Calculated properties

Task: estimate the rev-vdW-DF2 result for NH$_{2}$NH on N(CH$_{3}$)$_{2}$-precovered Mo(110) (4.5 N(CH$_{3}$)$_{2}$/nm²) (1.12 nm² cell) (remark: the layer rearranges into a higher form than its reference, and a lower one may exist).
Answer: total net Bader charge summed over the adsorbate atoms -0.52 e, adsorbate-induced work function change -0.15 eV and highest harmonic vibrational frequency of the adsorbate 3343 cm-1

Q: What does CCSD(T)//ωB97X-D3(BJ) give for the gas-phase ion-pair formation e⁻ + GeMe3(iPr) → GeMe2(iPr)⁺ + CH3⁻ + e⁻ (remark: not checked against measurements)?
A: The E$_{th}$ (thermochemical, 0 K) is 9.65 eV.

Task: estimate the PBE0-D3(BJ)/SMD//B3LYP-D4 with no outer waters result for the aqueous conversion of [Ni(NH2OH)(OH)(H2O)4]⁺ (octahedral, triplet, ligand bound by 1 amine N, protonated at O on N) to [Ni(NH2O)(H2O)5]⁺ (octahedral, triplet, ligand bound by 1 amine N) (balanced by liquid water; ligand, in any protonation state: hydroxylamine) (remark: not checked against measurements).
Answer: Gibbs energy change under standard-state conditions at 25 °C 25.2 kJ mol⁻¹

Q: What does r²SCAN give for an N vacancy near the interface of a Si$_{3}$N$_{4}$ layer on the polar faces of GaN (2.2 Å into the amorphous Si3N4 from interface 2, the N face, (000-1), of GaN against Si3N4, at a site bonded to 3 Si) (remark: one site in one model; not converged with the cell's size; the same calculation in HSE06 missed its lab check)?
A: The effective correlation energy U for defect charge q = 0 is 0.57 eV.

Task: estimate the optB88-vdW//rev-vdW-DF2 result for the reaction cyclo[CH2CH2CHCHCH]* → CpH* + H* on Rh(100) (remark: the same calculation in rev-vdW-DF2 missed its lab check).
Answer: activation energy (E$_{a}$) relative to the adsorbed reactant state 0.32 eV

Q: What does r2SCAN+rVV10 give for the reaction Si-O + CH3OH → Si-OCH3 + H-O of one molecule with one Si-O bond in non-crystalline Zn$_{2}$SiO$_{4}$ (at one 1.66 Å bond picked for a low transition state and for a low product, with the attacked Si bonded to 4 O, and the leaving O to 1 Si and 2 Zn at angles of 125° and 130° to the bond) (remark: a learned potential made the glass; other bonds change too)?
A: The zero-point contribution to the precursor-state energy (referenced to the gas-phase molecule and pristine glass) is 0.06 eV.

Task: estimate the r2SCAN+rVV10 on rescaled r2SCAN geometries result for fluorine trapped by the titanium vacancy in RuTi (Pm$\bar{3}$m) (F next to 1 Ru and 4 Ti, one Ru atom moved from its own site to a site of Ti, including the vacancy's formation, F taken from F2 gas, removed Ti referred to the pure element) (remark: not checked against measurements).
Answer: dissolution energy neglecting zero-point vibrations 2.24 eV and E$_{sol}$ incl. r2SCAN ZPE 2.27 eV

Task: estimate the RPBE//r2SCAN+rVV10 result for the reaction Cl* + H* → HCl(g) (recombinative desorption) at two top atoms that face each other across a trough (Ga-Cl and Sb-H) on otherwise clean GaSb(110) (1.58 nm² cell) (remark: r2SCAN+rVV10 missed its lab check on barriers).
Answer: activation energy E$_{a}$ 0.47 eV, ΔE‡_rev (adsorbed products) 0.09 eV and overall activation energy, largest rise from any state to a later one, with desorption included 0.47 eV

Q: What does r2SCAN + T-matrix and Boltzmann transport give for Ca on C's site in 4H-SiC (P63mc) (4H polytype, hexagonal (h) C site, charge +3, 1 unpaired electron, Ca relaxed off the site, no free-carrier scattering, 1e20 defects/cm³, averaged over directions) (remark: this method missed its lab check on dopants that give free carriers; the defect's scattering is probably a little low; leaves out scattering by the defect's spin or reorientation; may not be converged in the phonon mesh; rough, as its electronic state depends on the k-points)?
A: The reduction in lattice thermal conductivity at 300 K is 69 % and the thermal resistivity increment ΔW (300 K) is 5.1 m K/kW.

Task: estimate the ωB97M-V/SMD//B3LYP-D4 result for HF + Sn(OH)(CH$_{3}$)$_{2}$(OSn(OH)$_{2}$(CH$_{3}$)) → SnF(OH)(CH$_{3}$)$_{2}$ + Sn(OH)$_{3}$(CH$_{3}$) (in water) (undissociated molecules at 1 mol/L in pure water, no explicit solvent) (remark: checked against only a few measurements; the continuum hydrates HF too weakly).
Answer: Gibbs free energy of reaction at 25 °C -50.5 kJ mol⁻¹ and electronic energy difference ΔE$_{el}$ (products minus reactants) -29.8 kJ mol⁻¹

Task: estimate the HSE06 result for P on Ga's site in Ga7AlAs8 (F-43m) (an ordered alloy, on the 4a site with 4 As neighbours at a mean 2.46 Å).
Answer: highest thermodynamically stable charge state 2 e and minimum stable charge state 0.00 e

Q: What does optB86b-vdW give for a 6-layer stack of BN in Ab Bc Ab Ca Bc Ca stacking (sites lettered from the bottom, anions in capitals) (remark: not checked against measurements)?
A: The change in average atomic-site electrostatic potential from layer 1 to layer 2 (numbered from the bottom up) is 157.0 mV, the change in average atomic-site electrostatic potential from layer 2 to layer 3 (numbered from the bottom up) is -138.7 mV, the change in average atomic-site electrostatic potential from layer 3 to layer 4 (numbered from the bottom up) is -146.5 mV, the change in average atomic-site electrostatic potential from layer 4 to layer 5 (numbered from the bottom up) is -141.8 mV and the change in average atomic-site electrostatic potential from layer 5 to layer 6 (numbered from the bottom up) is 112.5 mV.

Task: estimate the DD-r2SCAN result for a complex of a Zr substitutional on Y and a native O interstitial (Zr$_\text{Y}$–O$_\text{i}$) in cubic yttrium oxide (Ia$\bar{3}$) (in its lowest form at each charge) (remark: not checked against measurements).
Answer: transition level ε(2−/−) measured from the VBM 6.35 eV, pressure coefficient of ε(-1/-2) − E$_{V}$ 23 meV/GPa and pressure coefficient of the depth of the (-1/-2) charge transition level below the conduction band edge 6 meV/GPa

Task: estimate the HSE06+D3(BJ)//r2SCAN+rVV10 result for an isolated Ag adatom on clean m-ZrO$_{2}$($\bar{1}$11) (remark: the same calculation in r2SCAN+rVV10 missed its lab check on metal adatoms).
Answer: energy of adsorption from the free atom (negative for stable adsorption) -0.795 eV

Task: estimate the ωB97X-D3(BJ) result for a reaction intermediate of Ir(CH$_{3}$)$_{3}$F$_{3}$ + Al(CH$_{3}$)$_{3}$ → Ir(CH$_{3}$)$_{4}$F$_{2}$ + Al(CH$_{3}$)$_{2}$F (ligand exchange, gas phase) (doublet, whose only reacting bonds are the old Al-C and the new Al-F, off the path).
Answer: relative entropy at 298 K and 1 bar (vs. separated reactants) -141.2 J/(mol K), sum of Hirshfeld charges on the atoms of the first reactant -0.27 e and total spin population on the atoms of the first reactant 0.01

Q: What does GGA-PBEsol give for V/1T-SnS$_{2}$ monolayer (single adatom) (remark: the same calculation in r2SCAN+rVV10 missed its lab check on barriers)?
A: The E$_{a}$ for hopping along the fast-diffusion direction is 1.531 eV.

Q: What does HSE06 ΔSCF give for an O atom (bonded to 2 Al at 1.74 to 1.76 Å with an angle of 112°; 3.4 Å from the defect's centre; 4.8 Å into the amorphous Al2O3 from the other interface) at an O vacancy (charge 0; 5.1 Å into the amorphous Al2O3 from the interface) in a stack of amorphous HfO2 on amorphous Al2O3 (remark: atoms' shifts narrowly missed their lab check; one small model of the interface)?
A: The O 1s BE shift vs. the same atom without the defect is -0.05 eV.

Task: estimate the r2SCAN+rVV10 on rev-vdW-DF2 geometries result for an ordered monolayer of the amine C4H11N (R-NH2 → RNH2*, R = butyl) on unfunctionalized ZrN(100) (4.77 molecules per nm², 1 per cell) (remark: this kind of calculation missed its lab check; such changes were mostly too negative).
Answer: work function shift relative to the uncoated surface -1.21 eV

Q: What does DD-r2SCAN give for Mo on In's site next to N on O's site in bixbyite In2O3 (Ia-3) (in its lowest form at each charge) (remark: not checked against measurements)?
A: The lowest eigenvalue of the elastic dipole tensor in charge state +2, with the Fermi level at the VBM (positive for lattice expansion) is -3.3 eV, the median eigenvalue of P$_{ij}$ for q = +2 and E$_{F}$ = E$_{v}$ (positive = lattice expansion) is -2.8 eV and the maximum eigenvalue of the elastic dipole tensor P$_{ij}$ for q = +2 and E$_{F}$ = E$_{VBM}$ (positive = expansive) is 1.0 eV.

Task: estimate the r2SCAN-D4/SMD//B3LYP-D4 result for the aqueous-phase H$_{2}$O$_{2}$ oxidation of the SiH(SiH$_{3}$)$_{2}$-SiH$_{3}$ cluster model of Si at its Si-Si bond (2 further explicit waters, etchant at 1 mol/L, multistep oxidation) (remark: this method missed its lab check).
Answer: G(reactant complex) − G(separated reactants) at 25 °C 27.7 kJ mol⁻¹, ΔG$_{TS1}$ relative to the sum of the isolated reactants (Si–O bond making, T = 25 °C) 120.5 kJ mol⁻¹, G$_{rel}$ (intermediate, scissile bond intact, 25 °C, zero at separated reactants) 98.1 kJ mol⁻¹, Gibbs energy at 25 °C of the second activated complex (formation of Si–O, scission of Si–Si and O–O, transfer of hydrogen) taking the separated reactants as zero 91.3 kJ mol⁻¹ and G$_{rel}$ of the product complex (25 °C, reference: infinitely separated reactants) -440.8 kJ mol⁻¹

Q: What does rev-vdW-DF2//r2SCAN+rVV10 give for the etch step (*Ge)2(*GeH)Ge• + CH3F(g) → (*Ge)2(*GeH)GeF + CH3(g) (the dangling bond taking F from CH3F) on hydrogen-passivated Ge(100)-2×1 surface with one hydrogen atom on each dimer atom (1.28 nm² cell) (remark: not checked against measurements)?
A: The reactant adsorption energy (negative if bound) is -0.20 eV, the energy of the separated products relative to the separated reactants is 0.21 eV, the reaction energy ΔE$_{r}$ (free reactants to adsorbed products, desorption excluded) is 0.04 eV and the E$_{des}$ of the gaseous product is 0.17 eV.

Q: What does r2SCAN on HSE06 geometries give for a complex of a W substitutional on Hf and a missing O atom (WHf–VO) in HfZrO$_{4}$ (HZO) (Pc) (polar orthorhombic phase, Hf and Zr in alternate (001) planes, charge +3, spin 1/2, on the O site with 2 Hf and 2 Zr at a mean 2.19 Å, about C1 symmetry, nucleus: O with 1 W at 1.81 Å, 1 Hf at 2.38 Å and 1 Zr at 2.40 Å, 1.81 Å from the atom with the most spin)?
A: The N↑ − N↓ in the atom's Voronoi cell is -0.008 electrons.

Q: What does HSE06 give for an O vacancy with added H and F near the interface of HfO2/SiO2 on Si(001) (0.1 Å into the amorphous SiO2 from interface 1, the upper (001) face of Si against SiO2) (remark: one site in one model; not checked against measurements)?
A: The E$_{pass}$ with H$_{2}$ and F$_{2}$ molecules, E$_{F}$ at midgap of Si, negative means exothermic is -4.01 eV and the passivation reaction energy (negative if exothermic) from HF (Fermi level at mid-gap of Si) is -1.11 eV.

Task: estimate the HSE06 on r2SCAN+rVV10 geometries result for monoclinic (P21/c) ZrO2 with La on 12.5% of the cation sites and Mo on 6.25% of the cation sites (stress-free, one quasi-random Zr26La4Mo2O64 cell) (remark: not checked against measurements; the monoclinic phase is strongly distorted).
Answer: HOMO energy relative to the polar Pca2_1 phase, anion-aligned -0.10 eV and conduction band minimum relative to that of the polar Pca21 phase (aligned at the anions) 0.03 eV